First-principles data

Ru4Ni2AlGa5 (I4mm) by vdW-DF (remark: doubtful: it includes the strain energy of another functional's geometry) → energy of mixing ΔE_mix (reference states: Ru2NiAl3 and Ru2NiGa3, both in space group P4/mmm) 1.410 meV per atom